(101)-oriented alpha-cristobalite SiO2 with 4.9 Q3 Si-OH surface sites per nm², loss peak (mostly the O-H stretch of OH bonded to Si) in the infrared difference spectrum (after less before, reacting groups only, field normal to the surface, 20 cm-1 line width) of the step O-SiMe3* + AlCl3 → O-AlCl2* + SiMe3Cl (earlier: SiMe3(NMe2) binds at O-H and loses NMe2 as HNMe2), cell area 1.6 nm² by r²SCAN+rVV10 (remark: not checked against measurements; the product may have lower forms) -> IR int. loss (normalized per cell, height-matched single line) 31 km/mol
clean Ru(0001), loss peak (mostly the symmetric C-H stretch of CH3 bonded to Al) in the infrared difference spectrum (after less before, reacting groups only, field normal to the surface, 20 cm-1 line width) of the step AlMe2* → AlMe* + Me* (earlier: AlMe3 monomer dissociates at its bond to Me), cell area 1.0 nm² by r²SCAN+rVV10 (remark: not checked against measurements; one Me had left the Al atom beforehand, which the equation doesn't show; other bonds also changed, which the equation doesn't show; the product may have lower forms) -> IR int. loss (normalized per cell, height-matched single line) 4.5 km/mol
β-Si3N4(10-10) with 4.5 NH2/nm² and 4.5 NH/nm², loss peak (mostly the symmetric N-H stretch of hydrogen-bonded NH2 bonded to Si) in the infrared difference spectrum (after less before, reacting groups only, field normal to the surface, 20 cm-1 line width) of the step N-H* + SiMe3(NMe2) → N-SiMe3* + HNMe2, cell area 1.3 nm² by r²SCAN+rVV10 (remark: not checked against measurements; the product may have lower forms) -> IR int. loss (normalized per cell, height-matched single line) 2.4 km/mol
hydroxylated monoclinic ZrO2(001), with 7.5 bridging OH per nm², loss peak (mostly the bend of OH bonded to two Zr) in the infrared difference spectrum (after less before, reacting groups only, field normal to the surface, 20 cm-1 line width) of the step O-H* + HfCl4 → O-HfCl3* + HCl, 1.1 nm² cell by r²SCAN+rVV10 (remark: not checked against measurements; the product may have lower forms) -> IR int. loss (normalized per cell, height-matched single line) 4.0 km/mol
surface-hydroxylated α-Al2O3(0001) with bridge-bonded OH at an areal density of 15.3 nm⁻², loss peak (mostly the O-H stretch of OH bonded to Hf; the lower in wavenumber of 2 such) in the infrared difference spectrum (after less before, reacting groups only, field normal to the surface, 20 cm-1 line width) of the step O-H* + O-Hf(OH)3* → (O)2Hf(OH)2* + H2O (earlier: HfCl4 binds at O-H and loses Cl as HCl, then H2O replaces the grafted group's Cl with OH, releasing HCl (three times)), cell area 1.4 nm² by r²SCAN+rVV10 (remark: not checked against measurements; the product may have lower forms) -> IR int. loss (normalized per cell, height-matched single line) 9.5 km/mol